Crystal	Space group	System	Method	Volume per atom [Å³ per atom]
WMo6CrN8	Pm	+1% biaxial strain in the (001) plane	DFT (LDA)	9.6